First-principles data

Crystal & Functional & Remark & Activation barrier from the adsorbed reactant [eV] & Energy of the transition state relative to the gas-phase reactant [eV] \\
\hline
the reaction CH2CHCCH* → CH2CHCC* + H* on Ru(10-15) & rev-vdW-DF2 & this method missed its lab check & 0.21 & -3.97 \\